Computed values

| formula | space group | case | theory | remark | magnetic moment [Bohr magnetons per atom] |
|---|---|---|---|---|---|
| MnP-type CoAs | - | (010) face, 3.5 Å slab | r2SCAN+rVV10 | - | 0.13 |
| CdCl2-type CoCl2 | R-3m | - | LDA (VWN) | - | 1.00 |
| PdNi | R-3m | (10-10) surface, 6.1 Å film | PBEsol | - | 0.57 |
| cubic Fe1 Pb1 Ru2 | Fm3̄m | (110) face, 11.0 Å slab | LDA (VWN) | - | 0.92 |
| Heusler VMn₂Al | Fm3̄m | (110) face, 6.1 Å slab | r2SCAN | doubtful | 1.02 |
| monoclinic Fe1 Ni1 | C2/m | (100) face, 12.2 Å slab | PBEsol | - | 1.63 |
| pyrolusite (MnO₂) | - | (001) face, 7.1 Å slab | PBEsol | not the ground state | 0.83 |
| tetragonal As2 Fe1 Rb1 Zr1 | I4̄m2 | (100) face, 8.4 Å slab | PBEsol | - | 0.46 |
| B2 CoFe | - | (110) face, 12.1 Å slab | PBEsol | - | 2.25 |
| orthorhombic Co2 Ni3 | Immm | (001) face, 6.1 Å slab | LDA | - | 1.12 |
| hexagonal Ge3 Mg1 Mn6 Sn3 | P6̄m2 | - | PBEsol | - | 0.97 |
| monoclinic C2 Co1 N2 S2 | C2/m | - | r2SCANh | - | 0.14 |